{"formula": "Li2MgZrSeS3", "sg": "Pm, no. 6", "xc": "HSE06", "computed energy gap [eV]": 1.43}
{"formula": "SrAu2AgGe", "case": "(010) surface slab, ~9 Å slab cut parallel to {100} of the tetragonal parent structure, with Si occupying the outermost Ge sites", "xc": "r2SCAN", "computed energy gap [eV]": 0.00}